4H-silicon carbide, Rh(i) defect, 4H polytype, charge +1, spin 1, about C3v symmetry, nucleus: Si with 4 C at 1.86 to 1.95 Å and 1 Rh at 2.57 Å, 2.57 Å from the atom with the most spin, mean of 3 alike by r2SCAN on HSE06 geometries (remark: the ground state is unsure; the isotropic part lacks core polarization) => ²⁹Si a_iso -12.7 MHz, anisotropic part b of the silicon-29 hyperfine interaction (where A∥ = a + 2b) 0.72 MHz